Calculated properties

At the r²SCAN level, Ti2Co2IrPtAl2 [P-4m2, tetragonal] shows a net magnetization of 0.01 μ_B/atom.
According to r²SCAN, Na5Os3O12 [P31m, trigonal] has a net magnetization of 0.05 μ_B/atom.
At the r2SCAN+U level, α-VO(TeO3) shows a net magnetization of 0.17 μ_B/atom.
According to r²SCAN, NbNiRhGa [I-4m2, tetragonal] has a net magnetization of 0.26 μ_B/atom.
At the r²SCAN level, V3WMn4 [Pmmm, orthorhombic] shows a net magnetization of 0.24 μ_B/atom.
According to r2SCAN+U, CaMnAmTiO6 [Pc, monoclinic] has a net magnetization of 0.20 μ_B/atom.
At the r²SCAN level, Pd2RhO4 [C2/m] shows a net magnetization of 0.14 μ_B/atom.
At the r2SCAN+U level, Sr2MnWO6 [C2/m] shows a net magnetization of 0.00 μ_B/atom.
According to r2SCAN+rVV10, CuMnGaTe4 [P4122] has a net magnetization of 0.44 μ_B/atom.
According to r²SCAN, Pd5Pt2 [C2/m] has a net magnetization of 0.41 μ_B/atom.
According to r²SCAN, Ca5Ga2Sn [I4/mcm, tetragonal] has a net magnetization of 0.00 μ_B/atom.
At the r²SCAN level, Nb6Co16Ge7 [Fm-3m, cubic] shows a net magnetization of 0.00 μ_B/atom.
According to r²SCAN, D019 Mn3Ge has a net magnetization of 0.66 μ_B/atom. As measured, Mn3Ge (D0_22, I4/mmm) has a saturation moment per atom of 0.23 μB (298 K, composition Mn3.4Ge).
At the r2SCAN+rVV10 level, Rb2Mn2USe6 [C2/m, monoclinic] shows a net magnetization of 0.91 μ_B/atom.
At the r²SCAN level, La3PdSn2 [Pnma, orthorhombic] shows a net magnetization of 0.16 μ_B/atom.
According to r2SCAN+rVV10, C12H8Cl2FeO4S8 [P-1] has a net magnetization of 0.00 μ_B/atom.